Simulation summary

Task: estimate the r2SCAN shifted to the HSE06 gap result for Na2TlGdO4 in Fmmm.
Answer: refractive index extrapolated to infinite wavelength 2.05, electronic dielectric constant 4.20, index of refraction at 589 nm 2.17, zero-frequency electronic birefringence Δn(0) 0.023, birefringence at a wavelength of 589 nm 0.031 and absorption threshold for vertical transitions at α = 1 μm⁻¹ 2.35 eV

Q: What does r2SCAN+rVV10 shifted to the HSE06 gap give for MgYKCl₆ in P-31c?
A: The refractive index extrapolated to infinite wavelength is 1.65, the electronic dielectric constant is 2.72, the index of refraction at 589 nm is 1.67, the zero-frequency electronic birefringence Δn(0) is 0.018, the birefringence at a wavelength of 589 nm is 0.019 and the constringence is 45.

Task: estimate the r2SCAN shifted to the HSE06 gap result for ZnSrPF in P4/nmm.
Answer: refractive index extrapolated to infinite wavelength 2.54, electronic dielectric constant 6.44, index of refraction at 589 nm 2.73, zero-frequency electronic birefringence Δn(0) 0.226, birefringence at a wavelength of 589 nm 0.317 and absorption threshold for vertical transitions at α = 1 μm⁻¹ 3.25 eV

Task: estimate the r2SCAN shifted to the HSE06 gap result for K₂O₂Cl in I4/mmm.
Answer: refractive index extrapolated to infinite wavelength 1.53, electronic dielectric constant 2.36, index of refraction at 589 nm 1.55, zero-frequency electronic birefringence Δn(0) 0.114, birefringence at a wavelength of 589 nm 0.121 and absorption threshold for vertical transitions at α = 1 μm⁻¹ 4.25 eV

Task: estimate the r2SCAN shifted to the HSE06 gap result for HfNa₂SeS₂ in C2/m.
Answer: refractive index extrapolated to infinite wavelength 2.38, electronic dielectric constant 5.64, index of refraction at 589 nm 2.55, zero-frequency electronic birefringence Δn(0) 0.132, birefringence at a wavelength of 589 nm 0.187 and constringence 9.4

Task: estimate the r2SCAN shifted to the HSE06 gap result for OsBi₂SrO₈ in Cmmm.
Answer: refractive index extrapolated to infinite wavelength 3.66, electronic dielectric constant 13.4, index of refraction at 589 nm 1.92, zero-frequency electronic birefringence Δn(0) 1.586, birefringence at a wavelength of 589 nm 2.010 and absorption threshold for vertical transitions at α = 1 μm⁻¹ 0.75 eV

Task: estimate the r2SCAN shifted to the HSE06 gap result for BiIr₂Ti₂Sb in Pm.
Answer: refractive index extrapolated to infinite wavelength 3.93, electronic dielectric constant 15.5, index of refraction at 589 nm 4.94, zero-frequency electronic birefringence Δn(0) 0.005, birefringence at a wavelength of 589 nm 0.021 and absorption threshold for vertical transitions at α = 1 μm⁻¹ 2.16 eV

Q: What does r2SCAN shifted to the HSE06 gap give for BiSO₄F in C2/m?
A: The refractive index extrapolated to infinite wavelength is 1.77, the electronic dielectric constant is 3.14, the index of refraction at 589 nm is 1.80, the zero-frequency electronic birefringence Δn(0) is 0.033, the birefringence at a wavelength of 589 nm is 0.039 and the constringence is 41.

Q: What does r2SCAN shifted to the HSE06 gap give for PbNaIF₂ in Cmcm?
A: The refractive index extrapolated to infinite wavelength is 1.99, the electronic dielectric constant is 3.96, the index of refraction at 589 nm is 2.06, the zero-frequency electronic birefringence Δn(0) is 0.097, the birefringence at a wavelength of 589 nm is 0.122 and the constringence is 19.

Q: What does r2SCAN shifted to the HSE06 gap+SOC give for UPb₂Cs₂Te₆ in C2/m?
A: The refractive index extrapolated to infinite wavelength is 2.88, the electronic dielectric constant is 8.31, the index of refraction at 589 nm is 3.22, the zero-frequency electronic birefringence Δn(0) is 0.582, the birefringence at a wavelength of 589 nm is 0.625 and the absorption threshold for vertical transitions at α = 1 μm⁻¹ is 1.32 eV.

Q: What does r2SCAN shifted to the HSE06 gap give for Y2MnScS6 in P21/c?
A: The refractive index extrapolated to infinite wavelength is 2.97, the electronic dielectric constant is 8.79, the index of refraction at 589 nm is 3.00, the zero-frequency electronic birefringence Δn(0) is 0.233, the birefringence at a wavelength of 589 nm is 0.336 and the absorption threshold for vertical transitions at α = 1 μm⁻¹ is 1.05 eV.

Q: What does r2SCAN+rVV10 shifted to the HSE06 gap give for LaSbTe in Pnma?
A: The refractive index extrapolated to infinite wavelength is 3.96, the electronic dielectric constant is 15.7, the index of refraction at 589 nm is 4.40, the zero-frequency electronic birefringence Δn(0) is 0.701, the birefringence at a wavelength of 589 nm is 1.132 and the absorption threshold for vertical transitions at α = 1 μm⁻¹ is 0.87 eV.